First-principles data

DFT-HSE06 gives monoclinic BaCaMo$_{2}$O$_{8}$ (space group P2/c) a V/N of 14.9 Å³/atom. r²SCAN+D4 gives monoclinic Hg$_{3}$O$_{2}$Cl$_{2}$ (space group P2$_{1}$/c) a density of 8.53 g/cm^3 and a signed distance to the hull of all other phases (positive above) of 6 meV per atom. As measured, Hg3O2Cl2 (P21/c) has a density of 8.53 g/cm³ (black monoclinic). DFT-r2SCAN gives trigonal La$_{2}$Pt$_{2}$SiAs (space group P-3m1) a modulus of rigidity of 37 GPa and an elastic modulus of 101 GPa. r²SCAN+U predicts that monoclinic Li$_{17}$Mn$_{7}$SeO$_{25}$ (space group C2) has a formation enthalpy of -2.08 eV/atom.